Computed values

Formula & Symmetry & Functional & Result \\
\hline
Al6Zn2Ba & P4/mmm & DFT (r2SCAN) & size of the Zn NMR quadrupolar coupling CQ 5.37 MHz; highest Zn NQR frequency 1.61 MHz \\
In2Zn2HgI6 & P-1 & r2SCAN+rVV10 & size of the In NMR quadrupolar coupling CQ 98.5 MHz; highest In NQR frequency 15.7 MHz \\
Ga3MnCa2 & P63/mmc & DFT (r2SCAN) & size of the Mn NMR quadrupolar coupling CQ 13.7 MHz; highest Mn NQR frequency 4.11 MHz; principal component of the electric field gradient at the gallium site -8.67 ×10²¹ V/m²; (Vxx − Vyy)/Vzz at the Ga site 0.20; size of the Ga NMR quadrupolar coupling CQ 35.8 MHz; highest Ga NQR frequency 18.0 MHz \\
MgNiW2O8 & P1 & r2SCAN+U & size of the Ni NMR quadrupolar coupling CQ 9.09 MHz; highest Ni NQR frequency 5.16 MHz \\
BiAuNa2 & Cmcm & r2SCAN+rVV10 & size of the Bi NMR quadrupolar coupling CQ 393 MHz; highest Bi NQR frequency 63.4 MHz \\
TaTiCa2N4 & P2/m & DFT (r2SCAN) & size of the Ta NMR quadrupolar coupling CQ 430 MHz; highest Ta NQR frequency 92.1 MHz \\
C17H15CuNO4 & P-1 & r2SCAN+rVV10 & size of the Cu NMR quadrupolar coupling CQ 96.0 MHz; highest Cu NQR frequency 48.0 MHz \\
KTl3In2I6 & C2/m & r2SCAN+rVV10 & size of the In NMR quadrupolar coupling CQ 0.957 MHz; highest In NQR frequency 0.159 MHz \\
Rh3RuV2 & P2/m & DFT (r2SCAN) & size of the Ru NMR quadrupolar coupling CQ 35.1 MHz; highest Ru NQR frequency 10.0 MHz \\
Nb2SrF11 & Ibam & DFT (r2SCAN) & size of the Nb NMR quadrupolar coupling CQ 66.1 MHz; highest Nb NQR frequency 10.2 MHz \\
Ag6PdCa2 & C2/m & DFT (r2SCAN) & size of the Pd NMR quadrupolar coupling CQ 247 MHz; highest Pd NQR frequency 69.4 MHz \\
Hf2CrK2S6 & C2/m & DFT (r2SCAN) & size of the Cr NMR quadrupolar coupling CQ 25.7 MHz; highest Cr NQR frequency 13.0 MHz; principal component of the electric field gradient at the hafnium site -6.05 ×10²¹ V/m²; (Vxx − Vyy)/Vzz at the Hf site 0.19; size of the Hf NMR quadrupolar coupling CQ 493 MHz; highest Hf NQR frequency 105 MHz \\